Calculated properties

At the r2SCAN+SOC level, orthorhombic Hf2Zr5MoC4N4 (space group Fmm2) (near configuration) shows a D(E) averaged from about 0.4 eV below to about 0.4 eV above E_F of 0.252 states/eV per atom.